evGW0 run on InSiSe3 (R-3) finished: calculated band gap = 1.98 eV